{"compound": "Cl₂Mn₉O₈", "space_group": "C2/m, monoclinic", "method": "r2SCAN+U", "net spin moment [μB per atom]": 0.26}
{"compound": "Ca₂NiO₆Rh", "space_group": "P2₁/c, monoclinic", "method": "DFT-r2SCAN", "remark": "the magnetic order is undecided", "net spin moment [μB per atom]": 0.10}
{"compound": "GdIr", "space_group": "Fm-3m", "method": "DFT-r2SCAN", "net spin moment [μB per atom]": 3.49}
{"compound": "Al₃Hf₅N", "space_group": "P6₃/mcm, hexagonal", "method": "DFT-r2SCAN", "net spin moment [μB per atom]": 0.00}
{"compound": "chalcopyrite zinc germanium nitride", "method": "HSEsol", "net spin moment [μB per atom]": 0.00}
{"compound": "tristrontium dibismuthide (Sr₃Bi₂)", "space_group": "R-3c, rhombohedral", "method": "DFT-PBE", "net spin moment [μB per atom]": 0.00}
{"compound": "Li2Tl2HfSe4", "space_group": "P42/nnm", "method": "r2SCAN+rVV10", "net spin moment [μB per atom]": 0.00}
{"compound": "Ga₃Ge₇Mo₂Tc₃", "space_group": "I4mm, tetragonal", "method": "DFT-r2SCAN", "net spin moment [μB per atom]": 0.00}
{"compound": "Mn₂O₆SbV", "space_group": "P2₁/c, monoclinic", "method": "r2SCAN+U", "net spin moment [μB per atom]": 0.00}
{"compound": "Be₄TiZr", "space_group": "F-43m, cubic", "method": "DFT-r2SCAN", "net spin moment [μB per atom]": 0.40}
{"compound": "B₄SiV₃", "space_group": "P-6m2, hexagonal", "method": "DFT-r2SCAN", "net spin moment [μB per atom]": 0.00}
{"compound": "GaNa₉S₆", "space_group": "I-4, tetragonal", "method": "DFT-r2SCAN", "net spin moment [μB per atom]": 0.00}